Q: What does r²SCAN+rVV10 shifted to the HSE06 gap give for C$_{12}$H$_{11}$Cl$_{2}$HgNO$_{3}$ [P$\bar{1}$, #2]?
A: The optical absorption edge at 10 μm⁻¹ (direct transitions only) is 4.62 eV.

Q: What does r²SCAN+U shifted to the HSE06 gap give for Mg30NiFeO32 [P4/mmm]?
A: The optical absorption edge at 10 μm⁻¹ (direct transitions only) is 6.30 eV.

Task: estimate the r²SCAN shifted to the HSE06 gap result for ordered Cs$_{2}$Ga$_{2.5}$Al$_{0.5}$ [C2, #5].
Answer: optical absorption edge at 10 μm⁻¹ (direct transitions only) 1.37 eV

Task: estimate the r²SCAN+rVV10 shifted to the HSE06 gap result for PtPbO₄ [C2/m].
Answer: optical absorption edge at 10 μm⁻¹ (direct transitions only) 3.06 eV

Task: estimate the r²SCAN+U+rVV10 shifted to the HSE06 gap result for V$_{2}$O$_{2}$IBr [Pmm2, #25].
Answer: optical absorption edge at 10 μm⁻¹ (direct transitions only) 3.69 eV and absorption coefficient at 589 nm from direct transitions 1.8 per μm

Task: estimate the r²SCAN+rVV10 shifted to the HSE06 gap result for S (sulphur) [P3$_{1}$21, #152].
Answer: optical absorption edge at 10 μm⁻¹ (direct transitions only) 3.42 eV

Q: What does r²SCAN+rVV10 shifted to the HSE06 gap give for Cs$_{2}$LiNp$_{2}$S$_{6}$ [C2/m, #12]?
A: The optical absorption edge at 10 μm⁻¹ (direct transitions only) is 1.12 eV.

Task: estimate the r²SCAN+rVV10 shifted to the HSE06 gap result for Rb$_{3}$MnSc$_{3}$S$_{8}$ [R$\bar{3}$m, #166].
Answer: optical absorption edge at 10 μm⁻¹ (direct transitions only) 2.86 eV

Q: What does r²SCAN+rVV10 shifted to the HSE06 gap give for KAuUTe3 [Cmcm]?
A: The optical absorption edge at 10 μm⁻¹ (direct transitions only) is 2.14 eV.

Q: What does r²SCAN shifted to the HSE06 gap give for RbCaZnF$_{6}$ [Imma, #74]?
A: The optical absorption edge at 10 μm⁻¹ (direct transitions only) is 2.29 eV.

Q: What does r²SCAN+rVV10 shifted to the HSE06 gap give for RbInSnAs$_{2}$ [C2/m, #12]?
A: The optical absorption edge at 10 μm⁻¹ (direct transitions only) is 1.04 eV.

Task: estimate the r²SCAN+U shifted to the HSE06 gap result for Mn$_{13}$Cr$_{3}$O$_{32}$ [C2/m, #12].
Answer: optical absorption edge at 10 μm⁻¹ (direct transitions only) 2.85 eV